Calculated properties

With r2SCAN, we obtain for Ca2Pt3InAl4 (P-4m2) an average Bader charge of Ca of 1.43 e, an average Bader charge of Pt of -2.93 e, an average Bader charge of In of -0.61 e and an average Bader charge of Al of 1.64 e.
Calculations on LaCo4Al (Cmmm) with r2SCAN yield a (ρλ)_max (worst transport axis) of 38.2 ×10⁻¹⁶ Ω m².
With r2SCAN, we obtain for Sc$_{4}$BiSbN (No. 63) a magnitude of e²qQ/h at the Sb site of 40.7 MHz, a maximum antimony nuclear quadrupole resonance (NQR) frequency of 12.2 MHz, an electric field gradient (EFG) V$_{zz}$ at nitrogen nuclei of 2.18 ×10²¹ V/m², a nitrogen electric field gradient (EFG) asymmetry parameter of 0.00, a magnitude of e²qQ/h at the N site of 1.08 MHz and a maximum nitrogen nuclear quadrupole resonance (NQR) frequency of 0.808 MHz.
With r2SCAN, we obtain for YTiCo2 (P4/mmm) an occupation n_4d per Y atom of 2.4, an occupied Y 4d band center relative to the Fermi level of -1.92 eV, an occupation n_3d per Ti atom of 3.0, an occupied Ti 3d band center relative to the Fermi level of -1.90 eV, an occupation n_3d per Co atom of 7.8 and an occupied Co 3d band center relative to the Fermi level of -2.00 eV.
Calculations on spinel CdFe$_{2}$O$_{4}$ with r2SCAN+U yield a 11 component of the elastic stiffness tensor in Voigt notation of 209 GPa, a 12 component of the elastic stiffness tensor in Voigt notation of 151 GPa and a 44 component of the elastic stiffness tensor in Voigt notation of 74.8 GPa.
Calculations on Ca$_{3}$Ag$_{2}$Zn$_{9}$ (No. 71) with r2SCAN yield a Fermi-level DOS projected onto Ca 3d orbitals (per eV per Ca atom) of 0.56, a Fermi-level DOS projected onto Ag 4d orbitals (per eV per Ag atom) of 0.040 and a Fermi-level DOS projected onto Zn 3d orbitals (per eV per Zn atom) of 0.006.
With r2SCAN, we obtain for Ca$_{6}$CuAg$_{2}$ (No. 71) an average Bader charge of Ca of 1.09 e, an average Bader charge of Cu of -2.25 e and an average Bader charge of Ag of -2.14 e.
With r2SCAN, we obtain for Rb$_{2}$HgPb (No. 63) an E$_{form}$ of -0.30 eV per atom.
Calculations on Co3B7O13Br (F222) with r2SCAN+U shifted to the HSE06 gap yield an energy at which direct absorption first reaches 1 per micrometre of 4.90 eV, a computed absorption edge offset above E$_{g}$ of 0.07 eV, an energy at which direct absorption first reaches 10 per micrometre of 5.24 eV, an absorption coefficient at 589 nm from direct transitions of 0.00 per μm and an ideal solar cell efficiency η (thickness L = 0.5 μm, direct absorption) of 0.0 %.
Calculations on Hf$_{2}$Cu$_{2}$Zn (No. 127) with r2SCAN yield an unscreened Drude plasma frequency ħω_p of 3.57 eV, a minimum unscreened ħω_p over polarizations of 2.37 eV, a position of the lowest plasmon resonance of 15.68 eV, a −ε′/ε″ (633 nm) of 0.10, a solar absorptivity of the opaque material of 43 % and a VLT (10 nm film) of 25 %.
With r2SCAN, we obtain for Zr2In5 (P4/mbm) an interband ε$_{2}$ at 0.5 eV of 57, an interband ε$_{2}$ at 0.75 eV of 36, an interband ε$_{2}$ at 1 eV of 39, an interband ε$_{2}$ at 1.25 eV of 33, an interband ε$_{2}$ at 1.5 eV of 31 and an interband ε$_{2}$ at 2 eV of 21.
Calculations on MnCo$_{2}$CuN (No. 123) with r2SCAN yield a N(E$_{F}$) of 0.59 per eV per atom.
With r2SCAN, we obtain for Y$_{6}$RhCu$_{5}$ (No. 65) an E$_{form}$ of -0.33 eV per atom.
With r2SCAN, we obtain for AlNbO$_{4}$ (No. 109) an E_above_hull of 58 meV per atom, an atomisation energy per atom of 6.60 eV per atom and a ρ of 4.93 g/cm³.
Calculations on Mg$_{2}$Ag$_{6}$Zn (No. 136) with r2SCAN yield a Re ε$_{r}$ at 633 nm wavelength of -17 and an absorptive part ε$_{2}$ of the complex permittivity for 633 nm light of 3.6.
With r2SCAN, we obtain for MnPa$_{2}$Se$_{6}$ (No. 14) a μ$_{0M}$ of 0.27 T.